Calculated properties

* cinnabar mercury telluride [No. 152], (11-22) surface: r2SCAN+rVV10 surface energy γ 0.38 J/m2
* CoNi3P2Si6 [No. 166]: DFT-r2SCAN average volume per atom 13.0 Å3/atom
* LaCoGa [C2/m], (100) surface: DFT-r2SCAN surface energy γ 0.79 J/m2
* Ba3BeO4 [R-3c]: DFT-HSE06 calculated min. direct gap 4.34 eV, calculated band gap including spin-orbit coupling 4.24 eV
* Cu2PdGeO4 [C2/m]: DFT-r2SCAN formation energy from the elements -0.95 eV atom⁻¹
* AgCu2SbSe4 [No. 121]: DFT-r2SCAN average volume per atom 24.2 Å3/atom
* B3CoV [No. 63], (111) surface, non-spin-polarized: DFT-r2SCAN surface energy γ 2.64 J/m2
* Ga2Pt3Si4 [No. 59], (031) surface: DFT-r2SCAN electron work function 4.85 eV
* IPtSb [No. 59], (001) surface: r2SCAN+D3 electron work function 5.30 eV
* Al3IrTa2 [No. 63]: DFT-r2SCAN density ρ 11.51 g/cm3, decomposition energy ΔE_d (compound minus competing phases) 16 meV/atom, E_coh per atom 6.27 eV atom⁻¹, electronic DOS g(E_F) 0.39 per eV per atom
* AuNZr2 [No. 63], (010) surface: DFT-r2SCAN (remark: on (010), with the saddle 0.19 eV below the gas) H2O dissociation barrier starting from the gas-phase molecule at the r2SCAN level 0.00 eV
* Li2Al2W3TeO16 [Cmm2]: DFT-r2SCAN shear modulus μ 102 GPa, E 257 GPa
* Ca3N3Th [No. 221]: r2SCAN+rVV10 density ρ 5.15 g/cm3, decomposition energy ΔE_d (compound minus competing phases) 45 meV/atom, E_coh per atom 5.24 eV atom⁻¹, electronic DOS g(E_F) 0.06 per eV per atom
* MgGa2SiAs4 [I-42m]: r2SCAN+rVV10 static dielectric constant for point-charge screening 12.3
* In3Li3Mg2S13Se2Zn7 [No. 1]: r2SCAN+rVV10 average volume per atom 21.4 Å3/atom
* Al3MnTa2 [No. 166], (11-23) surface: DFT-r2SCAN electron work function 4.36 eV
* NiTe3 [Pnnm], (101) surface, no spin: r2SCAN+rVV10 surface energy γ 0.45 J/m2
* B8Nb8O31S [No. 8]: r2SCANh calculated band gap including spin-orbit coupling 2.95 eV, density ρ 5.20 g/cm3, decomposition energy ΔE_d (compound minus competing phases) 68 meV/atom
* KSr4P2I3 [P-3m1]: DFT-r2SCAN shear modulus μ 17 GPa, E 42 GPa
* iron diselenide [No. 61]: r2SCAN+rVV10 bulk modulus B_0 128 GPa; vs measured: FeSe2 (marcasite type (ferroselite), Pnnm): bulk modulus = 121.6 GPa (single crystal, 298 K, second-order Birch-Murnaghan fit to 46 GPa, X-ray diffraction under pressure)
* Ruddlesden-Popper Hf2O7Sr3 [No. 36]: r2SCAN (on a learned potential's structures, which DFT didn't relax again where its forces were small, with any size correction from that potential's own relaxations) (remark: here with no correction for the supercell's size) E_m (Cu_i, lowest-barrier path) 0.43 eV
* Rb4(SO4)Te [Pmc21]: DFT-HSE06 average volume per atom 26.2 Å3/atom
* As3In3MgTe [No. 160], (10-10) surface: r2SCAN+rVV10 surface energy γ 0.79 J/m2
* Na3Pr2YO6 [C2/c]: r2SCAN+rVV10 electron effective mass for density of states calculations 1.59 m0, m*_DOS,h 9.46 m0, minimum energy separation to the next conduction band for states near the CBM 0.00 eV, electron effective mass in the lightest direction 0.75 m0, electron effective mass in the heaviest direction 1.52 m0, abs(E_c↑ − E_c↓) 0.00 eV